DFT results

Formula & Space group & Functional & Result \\
\hline
Y4Bi2SbAs & P2/m & r²SCAN+rVV10 & band centre from the Fermi level (filled shells, As 4p) -2.63 eV \\
Pb$_{2}$SbBr & R$\bar{3}$m, rhombohedral & r²SCAN+rVV10 & band centre from the Fermi level (filled shells, Sb 5p) -2.75 eV; electrons per atom (filled shells, Br 4p) 5.4; band centre from the Fermi level (filled shells, Br 4p) -4.23 eV \\